At the LAK level, BiTaTe4 (C2/m) shows a theoretical band gap Eg of 0.00 eV.
According to r²SCAN, CoRh3Bi4S4 (R3) has a directional harmonic mean hole mass ⟨1/mh*⟩⁻¹ of 0.394 m₀.
At the M06-HF level, La2NSeF (C2/m) shows a theoretical band gap Eg of 7.94 eV.
According to r²SCAN, CrRuIrGa (R3m) (uniaxial strain ∥ [1-100]: +1%) (remark: doubtful: the average over energy may be far from the value at the Fermi level itself, and can even change the other way) has an average DOS within approximately ±0.4 eV of the Fermi level of 0.278 states/eV per atom.
At the GGA-PBEsol level, CeCu3B (Pm-3m) (on the lattice of CeRh3B) (remark: doubtful) shows a total magnetic moment per atom of 0.22 μ_B/atom.
At the rVV10 level, AlSe (P63mc) shows a theoretical smallest valence-to-conduction band gap at the same k-point of 1.581 eV.
According to AM05, Zn4SSe3 (Amm2) (uniaxial strain ∥ [010]: -1%) has a directional harmonic mean hole mass ⟨1/mh*⟩⁻¹ of 0.296 m₀.
At the r²SCAN level, Ag4Sn (R-3m) shows an atomic volume of 19.1 Å³/atom.